Q: What does GGA-PBEsol give for interphase-boundary diffusion of P along coincidence-matched Rh(111)/N-terminated WC-prototype TaN(0001) (matched at 16:13 surface cells, rotated by 13.9°, TaN strained by 1.5% and 1.5%) (remark: the same calculation in r2SCAN missed its lab check; an idealized interface)?
A: The activation energy Q for diffusion parallel to [-101], incl. any defect formation is 1.69 eV, the activation energy Q for diffusion parallel to [1-21], incl. any defect formation is 1.69 eV, the change in diffusion activation energy from bulk to boundary (direction of lowest activation energy) is -0.82 eV and the activation energy in the easiest direction minus the bulk value, plus the segregation energy is -1.42 eV.

Q: What does GGA-PBEsol give for Cu diffusion along the Σ9 (221)[1-10] symmetric tilt grain boundary in fcc Rh (remark: the same calculation in r2SCAN missed its lab check)?
A: The activation energy Q for diffusion parallel to [1-10], incl. any defect formation is 1.98 eV, the activation energy Q for diffusion parallel to [11-4], incl. any defect formation is 2.31 eV, the change in diffusion activation energy from bulk to boundary (direction of lowest activation energy) is -1.81 eV and the activation energy in the easiest direction minus the bulk value, plus the segregation energy is -1.94 eV.

Q: What does GGA-PBEsol give for Ti diffusion along the (21-31) twin boundary in hcp Ru (remark: the same calculation in r2SCAN missed its lab check; may depend on the cell's width)?
A: The activation energy Q for diffusion parallel to [-12-1-3], incl. any defect formation is 2.80 eV, the activation energy including any defect formation (in the plane, perpendicular to [-12-1-3]) is 3.05 eV, the change in diffusion activation energy from bulk to boundary (direction of lowest activation energy) is -2.52 eV and the activation energy in the easiest direction minus the bulk value, plus the segregation energy is -3.05 eV.

Task: estimate the RPBE+D4 result for intragranular diffusion of Th in bulk Ir (remark: the same calculation in r2SCAN missed its lab check).
Answer: Arrhenius activation energy for diffusion, including any point-defect formation term 4.07 eV

Q: What does RPBE give for intergranular diffusion of Ti along the Σ13 (431)[-111] symmetric tilt grain boundary of bcc Mo (remark: the same calculation in r2SCAN missed its lab check)?
A: The activation energy Q for diffusion parallel to [-111], incl. any defect formation is 2.92 eV, the activation energy Q for diffusion parallel to [2-57], incl. any defect formation is 2.98 eV, the change in diffusion activation energy from bulk to boundary (direction of lowest activation energy) is -1.17 eV and the activation energy in the easiest direction minus the bulk value, plus the segregation energy is -1.22 eV.

Q: What does GGA-PBEsol give for Ru diffusion along the coincidence interface of Mo(110) with Ti-terminated TiN(111) (matched at 14:13 surface cells, rotated by 0.8°, TiN strained by 0.2% and -2.7%) (remark: the same calculation in r2SCAN missed its lab check; an idealized interface)?
A: The activation energy Q for diffusion parallel to [-111], incl. any defect formation is 3.88 eV and the activation energy Q for diffusion parallel to [1-12], incl. any defect formation is 3.88 eV.

Task: estimate the r²SCAN result for S diffusion in the Σ9 symmetric tilt grain boundary of fcc Cu with (114) boundary plane and [1-10] tilt axis (remark: this method missed its lab check).
Answer: activation energy Q for diffusion parallel to [1-10], incl. any defect formation 1.11 eV, activation energy Q for diffusion parallel to [22-1], incl. any defect formation 1.35 eV, change in diffusion activation energy from bulk to boundary (direction of lowest activation energy) -0.37 eV and activation energy in the easiest direction minus the bulk value, plus the segregation energy -0.88 eV

Q: What does RPBE give for F diffusion along the coincidence interface of W(001) with TiN(001) (matched at 8:9 surface cells, rotated by 45°, TiN strained by -0.2% and -0.2%) (remark: the same calculation in r2SCAN missed its lab check; an idealized interface)?
A: The activation energy Q for diffusion parallel to [010], incl. any defect formation is 2.21 eV, the activation energy Q for diffusion parallel to [-100], incl. any defect formation is 2.21 eV, the change in diffusion activation energy from bulk to boundary (direction of lowest activation energy) is 1.07 eV and the activation energy in the easiest direction minus the bulk value, plus the segregation energy is -3.78 eV.

Task: estimate the r²SCAN result for H diffusion along the coincidence interface of Rh(111) with TiN(001) (matched at 16:11 surface cells, rotated by 4.3°, TiN strained by 2.4% and -0.8%) (remark: this method missed its lab check; an idealized interface).
Answer: activation energy Q for diffusion parallel to [-101], incl. any defect formation 0.26 eV, activation energy Q for diffusion parallel to [1-21], incl. any defect formation 0.26 eV, change in diffusion activation energy from bulk to boundary (direction of lowest activation energy) -0.11 eV and activation energy in the easiest direction minus the bulk value, plus the segregation energy -0.35 eV

Task: estimate the RPBE result for H diffusion along the coincidence interface of Ru(0001) with N-terminated WC-type TaN(0001) (matched at 16:13 surface cells, rotated by 13.9°, TaN strained by 2.2% and 2.2%) (remark: the same calculation in r2SCAN missed its lab check; an idealized interface).
Answer: activation energy Q for diffusion parallel to [2-1-10], incl. any defect formation 0.65 eV, activation energy Q for diffusion parallel to [01-10], incl. any defect formation 0.65 eV, change in diffusion activation energy from bulk to boundary (direction of lowest activation energy) 0.15 eV and activation energy in the easiest direction minus the bulk value, plus the segregation energy 0.16 eV

Q: What does RPBE give for B diffusion along the Σ11 (113)[1-10] symmetric tilt grain boundary in bcc W (remark: the same calculation in r2SCAN missed its lab check)?
A: The activation energy Q for diffusion parallel to [1-10], incl. any defect formation is 2.20 eV, the activation energy Q for diffusion parallel to [33-2], incl. any defect formation is 5.24 eV, the change in diffusion activation energy from bulk to boundary (direction of lowest activation energy) is 0.63 eV and the activation energy in the easiest direction minus the bulk value, plus the segregation energy is -3.49 eV.

Q: What does r²SCAN give for Ti diffusion along the coincidence interface of Cu(111) with Ta-terminated WC-type TaN(0001) (matched at 4:3 surface cells, rotated by 30°, TaN strained by -0.6% and -0.6%) (remark: this method missed its lab check; an idealized interface)?
A: The activation energy Q for diffusion parallel to [-101], incl. any defect formation is 1.24 eV, the activation energy Q for diffusion parallel to [1-21], incl. any defect formation is 1.24 eV, the change in diffusion activation energy from bulk to boundary (direction of lowest activation energy) is -0.63 eV and the activation energy in the easiest direction minus the bulk value, plus the segregation energy is -0.98 eV.

Task: estimate the GGA-PBEsol result for Ga diffusion along the coincidence interface of Cu(111) with N-terminated TiN(111) (matched at 4:3 surface cells, rotated by 30°, TiN strained by -2.4% and -2.4%) (remark: the same calculation in r2SCAN missed its lab check; an idealized interface).
Answer: activation energy Q for diffusion parallel to [-101], incl. any defect formation 1.12 eV, activation energy Q for diffusion parallel to [1-21], incl. any defect formation 1.12 eV, change in diffusion activation energy from bulk to boundary (direction of lowest activation energy) -0.85 eV and activation energy in the easiest direction minus the bulk value, plus the segregation energy -0.85 eV

Q: What does RPBE give for diffusion of W in the plane of the coincidence interface of Rh(111) with Si-terminated 3C-SiC(111) (matched at 4:3 surface cells, rotated by 30°, SiC strained by 0.7% and 0.7%) (remark: the same calculation in r2SCAN missed its lab check; an idealized interface)?
A: The activation energy Q for diffusion parallel to [-101], incl. any defect formation is 3.47 eV, the activation energy Q for diffusion parallel to [1-21], incl. any defect formation is 3.47 eV, the change in diffusion activation energy from bulk to boundary (direction of lowest activation energy) is -0.43 eV and the activation energy in the easiest direction minus the bulk value, plus the segregation energy is -0.51 eV.

Q: What does RPBE give for interfacial diffusion of Au at the Ir(111)/α-quartz SiO2(0001) coincidence interface with O termination (matched at 13:4 surface cells, rotated by 13.9°, SiO2 strained by -0.4% and -0.4%) (remark: the same calculation in r2SCAN missed its lab check; an idealized interface; may depend on the cell's width)?
A: The activation energy Q for diffusion parallel to [-101], incl. any defect formation is 2.66 eV, the activation energy Q for diffusion parallel to [1-21], incl. any defect formation is 2.66 eV, the change in diffusion activation energy from bulk to boundary (direction of lowest activation energy) is -1.06 eV and the activation energy in the easiest direction minus the bulk value, plus the segregation energy is -2.60 eV.

Task: estimate the r²SCAN result for Ag diffusion along the coincidence interface of Cu(111) with C-terminated 3C-SiC(-1-1-1) (matched at 13:9 surface cells, rotated by 13.9°, SiC strained by -1.4% and -1.4%) (remark: this method missed its lab check; an idealized interface).
Answer: activation energy Q for diffusion parallel to [-101], incl. any defect formation 1.29 eV, activation energy Q for diffusion parallel to [1-21], incl. any defect formation 1.29 eV, change in diffusion activation energy from bulk to boundary (direction of lowest activation energy) -0.51 eV and activation energy in the easiest direction minus the bulk value, plus the segregation energy -0.55 eV